{"formula": "Cd2HgMgS4", "sg": "No. 121", "case": "copper atom occupying a magnesium lattice site (CuMg), substitution level 1/4", "xc": "r²SCAN", "energy of substitution [eV]": 3.32}
{"formula": "Mg5Sc3", "sg": "No. 65", "case": "zirconium atom occupying a scandium lattice site (ZrSc) (14-fold site), substitution level 1/12", "xc": "LDA", "density of states N(E) averaged over approximately EF ± 0.4 eV [states/eV per atom]": 0.904}
{"formula": "Pd5Zn6", "sg": "C2/m", "case": "(110) surface, 10.5 Å film", "xc": "HSE06", "remark": "doubtful: it includes the strain energy of another functional's geometry", "E_surf [J m⁻²]": 1.18}
{"formula": "Ga3Nb10Sn3", "sg": "No. 1", "case": "neutral niobium-site vacancy (VNb) (site 5 of 6), 32 atoms per supercell", "xc": "r²SCAN", "average outward relaxation of the first-neighbor shell around the defect [Å]": -0.128, "displacement d_max of the most displaced host atom [Å]": 0.160}
{"formula": "AgAuAl2O4", "sg": "C2/m", "xc": "HSE06", "remark": "doubtful: it includes the strain energy of another functional's geometry", "energy of mixing ΔE_mix (reference states: AgAlO2 and AuAlO2, both in space group P63/mmc) [meV atom⁻¹]": -18.30}
{"formula": "C2TcU", "sg": "No. 62", "case": "(001) surface, 16.4 Å thick film", "xc": "MS-PBEl", "workfunction [eV]": 4.51}
{"formula": "Li2AuSn2", "sg": "I41/amd", "case": "(001) surface, 14.7 Å film", "xc": "PBEsol", "theoretical E_gap [eV]": 0.00}
{"formula": "AlHf5Sn2", "sg": "No. 15", "case": "neutral hafnium-site vacancy (VHf) (15-fold site), 32-atom cell, μi = μi(pure element)", "xc": "PET-OMat-S (machine-learned potential)", "ΔEf [eV]": 2.23}
{"formula": "GaNiTa", "sg": "No. 157", "case": "germanium atom occupying a gallium lattice site (GeGa), substitution level 1/9", "xc": "PBEsol", "energy of substitution [eV]": 0.14}
{"formula": "TlCrVI6", "sg": "P312", "case": "(11-20) surface, 10.6 Å film", "xc": "HISS", "total magnetic moment per atom [μB per atom]": 0.67}
{"formula": "Ti3W", "sg": "No. 63", "case": "neutral titanium-site vacancy (VTi) (14-fold site), 32 atoms per supercell", "xc": "BEEF-vdW", "density of states N(E) averaged over approximately EF ± 0.4 eV [states/eV per atom]": 1.531}
{"formula": "IrO4Rb4", "sg": "No. 87", "case": "(100) surface, 16.3 Å thick film", "xc": "r²SCAN+D3(BJ)-ATM", "remark": "not the ground state", "EA [eV]": 1.01}